Computed values

Crystal & System & Functional & Remark & Result \\
\hline
otherwise H-terminated Si(001)-(2×1) & reaction GeH3Cl(g) → GeH3* + Cl* (dissociative adsorption) at the two atoms of one dimer (bare Si and bare Si), 2.36 nm² cell & RPBE//r2SCAN+rVV10 & r2SCAN+rVV10 missed its lab check on barriers & barrier height ΔE‡ referenced to the adsorbed reactant state 0.08 eV; barrier height measured from the separated reactants 0.10 eV; backward energy barrier 2.22 eV \\
α-cristobalite SiO2(101) with 4.9 single silanols per nm² & etch step (*O)2SiF2 + H2S(g) → (*O)SiF2(SH) + *OH (H2S breaking the Si-O back bond; once the site has reacted with 1 HF), 1.63 nm² cell & rev-vdW-DF2//r2SCAN+rVV10 & r2SCAN+rVV10 missed its lab check on barriers; a higher saddle may lie on the way & ΔE‡ relative to the adsorbed reactants 1.66 eV; energy of the transition state with respect to the infinitely separated reactants 1.17 eV; energy barrier for the reverse reaction 0.76 eV \\